According to r²SCAN+rVV10, a Ta_i center in zinc telluride has a dNN(Ta–Zn) at q = +2 of 2.81 Å, a dNN(Ta–Zn) at q = +1 of 2.65 Å, a dNN(Ta–Zn) at q = 0 of 2.62 Å and a dNN(Ta–Zn) at q = -1 of 2.64 Å.